Computed values

PBEsol predicts that ZrNiSi₂ (space group P4/mmm) has a density of states N(E) averaged over approximately EF ± 0.2 eV of 0.473 states/eV per atom.